Calculated properties

Nb3MoC4 (space group I4/mmm, #139); r²SCAN; bulk modulus K 320 GPa
IrAsF6 (space group R-3, #148); r²SCAN (remark: without LO-TO splitting); highest-frequency Γ mode without LO–TO splitting 563 cm^-1
AgZnGaS3 (space group Cm, #8), (001)-plane biaxial strain: +2%, cell clamped out of plane; mBJ (remark: doubtful); orientationally averaged effective hole mass (harmonic average) 1.577 m0
Ni2PtCu4Al3 (space group P3m1), at 4 GPa; PET-OMat-S (machine-learned potential); atomic volume 14 Å3/atom
BaSiCl6 (space group Fm-3m, #225); PET-MAD-S 1.6 (machine-learned potential); bulk modulus K 25 GPa
CdS (space group P3m1, #156); r²SCAN; formation energy per atom -0.8 eV/atom; vs experiment: CdS (P63mc): formation enthalpy = -161.9 kJ/mol (single crystal, 298 K)
KCdCO3F (space group P-6m2, #187), at 1.5 gigapascals; GLLB-SC; electron band mass 0.49 m0
MgLi2SiS2Se2 (space group Pm, #6), Pm-type order, 50% pairs of dissimilar atoms; LDA (remark: doubtful: it includes the strain energy of another functional's geometry); ΔE vs. C2 order 5.736 meV per atom
ordered YSe0.25S0.75 (space group Cmmm, #65); PET-OMAD-S (machine-learned potential); bulk modulus K 95 GPa
TlSe-type In0.5Ga0.5Te; SOGGA; atomic volume 28 Å3/atom
Pb3CdSnTe5 (space group R3m, #160), R3m-type order, 21% pairs of dissimilar atoms; GGA-PBEsol; relative energy taking the R3m atomic ordering with 29% unlike-species pairs as zero 1.488 meV per atom
Ca2Ir4ZnGa3 (space group P-4m2, #115); HSE06; calculated band gap 0.0 eV
NaAgBaFeV2O8 (space group P3m1); HSE06; calculated E_g^dir 2.789 eV
MgCdZn2Se4 (space group I-4m2, #119); GGA-PBEsol; formation energy per atom -0.6 eV/atom
W2TiSe6 (space group P-6m2, #187); rVV10; calculated band gap 0.0 eV
CuHg2AlSe4 (space group Cm, #8), +2% [001] uniaxial strain, lateral dimensions fixed; GGA-PBEsol; strain energy E_s 1.965 meV per atom; applied uniaxial stress (σ > 0 for tension) 1.308 GPa
Mn2Ni2PdCu (space group P4/mmm, #123); r²SCAN; D(E) averaged from about 0.4 eV below to about 0.4 eV above E_F 0.406 states/eV per atom; spin polarization near E_F -25.06 %; maximum local spin moment 3.918 μ_B; relative energy taking the I4/mmm atomic ordering with 67% unlike-species pairs as zero -7.341 meV per atom
RbLiPtF6 (space group P312, #149); HSEsol+SOC; calculated band gap 4.7 eV
AuCd2AlTe4 (space group I-42m, #121); MACE-MPA-0+D3(BJ) (machine-learned potential); formation energy per atom -0.3 eV/atom
BaAgBr6 (space group R-3m); GGA-PBEsol; formation energy per atom -1.0 eV/atom
MgCd2Zn3S6 (space group P3m1, #156), (11-20)-plane biaxial strain: +2%, cell clamped out of plane; GGA-PBEsol; orientationally averaged effective hole mass (harmonic average) 0.509 m0; strain energy E_s 7.502 meV per atom; mean in-plane normal stress in the tension-positive convention 2.919 GPa
AlPb2NbO6 (space group Amm2, #38); GGA-PBEsol; atomic volume 12 Å3/atom
Ta3NbC4 (space group Fmm2), on the lattice of NbW3C4; rMS-RPBEl; D(E) averaged from about 0.2 eV below to about 0.2 eV above E_F 0.718 states/eV per atom
fcc W; EAM (force field) (remark: doubtful: the cell is unstable against strain in DFT); polycrystalline longitudinal sound velocity 3.859 km s⁻¹; polycrystalline transverse sound velocity 1.997 km s⁻¹; Debye temperature (elastic) 256.2 K; vs experiment: W (Im-3m): transverse speed of sound = 2890 m/s (298 K, annealed); W (bcc, Im-3m): longitudinal speed of sound = 5320 m/s; W (phase not stated): Debye temperature = 400 K (limit as T approaches 0 K)